Compound, System, Method, max. harmonic vib. freq. [cm-1]
aqueous [CeF2(OH)(H2O)5]⁺ ion, "dodecahedral, singlet", B3LYP-D4/C-PCM with no outer waters, 3839
[WO(C2H4NO2)(OH)2(H2O)] in aqueous solution, "distorted octahedral, doublet, ligand bound by 1 amine N and 1 carboxyl O; ligand, in any protonation state: glycinate", B3LYP-D4/C-PCM with no outer waters, 3787
aqueous [PtBr(H2O)3]⁺ ion, "square planar, singlet", B3LYP-D4/C-PCM with no outer waters, 3775
Au(C2HO4)(H2O)3²⁺ (aq), "square planar, singlet, ligand bound by 1 carboxyl O, protonated at carboxyl O; ligand, in any protonation state: oxalate", B3LYP-D4/C-PCM with no outer waters, 3694
Co(C5H7O2)(H2O)4²⁺ (aq), "octahedral, singlet, ligand bound by 2 carbonyl O; ligand, in any protonation state: acetylacetonate", B3LYP-D4/C-PCM with no outer waters, 3774
aqueous [Ga(C9H6NO)(H2O)4]²⁺, "octahedral, singlet, ligand bound by 1 phenolic O and 1 ring N; ligand, in any protonation state: 8-hydroxyquinolinate", B3LYP-D4/C-PCM with no outer waters, 3795
Zr(C6H4NO2)(OH)(H2O)5²⁺ (aq), "dodecahedral, singlet, ligand bound by 1 carboxyl O and 1 ring N; ligand, in any protonation state: picolinate", B3LYP-D4/C-PCM with no outer waters, 3820